Simulation summary

[DFT (r2SCAN)] CrVSe3 in R-3: main component V_zz of the EFG tensor at Cr = 0.58 ×10²¹ V/m², (V_xx − V_yy)/V_zz at the Cr site = 0.00, absolute value of the nuclear quadrupole coupling constant of chromium = 2.10 MHz, highest NQR transition frequency for Cr = 1.05 MHz, main component V_zz of the EFG tensor at V = 4.84 ×10²¹ V/m², (V_xx − V_yy)/V_zz at the V site = 0.00
[r²SCAN+rVV10] CsBr4Cl in I41/amd: main component V_zz of the EFG tensor at Cs = -5.09 ×10²¹ V/m², (V_xx − V_yy)/V_zz at the Cs site = 0.00, absolute value of the nuclear quadrupole coupling constant of cesium = 0.422 MHz, highest NQR transition frequency for Cs = 0.090 MHz, main component V_zz of the EFG tensor at Br = 90.6 ×10²¹ V/m², (V_xx − V_yy)/V_zz at the Br site = 0.04